Calculated properties

Compound; Symmetry; Method; Cr orbital moment for magnetization along the a axis [μ_B]; Cr orbital moment for magnetization along the c axis [μ_B]
Cr₄PdRh; F-43m; r2SCAN+SOC; 0.002; 0.005